PuNi3-type YIr3: theory against experiment

### Band gap
| source | value | notes |
|---|---|---|
| r2SCAN | 0.00 eV | calculated |
| HSE06 | 0.00 eV | calculated |
| PBE | 0.00 eV | calculated |
| measured | 0 eV | a metal, no gap |